First-principles data

## (110)-oriented LaB5C surface [P4mm], t_film = 5.9 Å
PET-MAD-S 1.6 (machine-learned potential) results
surface energy per unit area: 2.28 J/m²

## BaCaPb2Ti4O12 [Amm2]
DFT-PBE results
mean clamped-ion dielectric constant: 5.500
static refractive index n(0) averaged over directions: 2.345